Calculated properties

Task: estimate the DFT-PBEsol result for α-ZnP2 in P43212 (+1% biaxial strain in the (001) plane).
Answer: energy relative to the unstrained cell 1.663 meV/atom and mean in-plane stress, positive in tension 1.367 GPa